rev-vdW-DF2 on r²SCAN+rVV10 geometries gives the reaction Si-N + HCl → Si-Cl + H-N of one molecule with one Si-N bond in hydrogenated a-SiCN containing 39 atom % H (Si36N22C28H54 supercell) (at one 1.77 Å bond picked for a low transition state, with the attacked Si bonded to 1 H, 1 N and 2 C, and the leaving N to 1 H and 2 Si at angles of 114° and 121° to the bond) (remark: not checked against measurements; the glass is a bond-switching model) an E(pre-reaction complex) − E(empty glass) − E(free molecule) of -0.38 eV.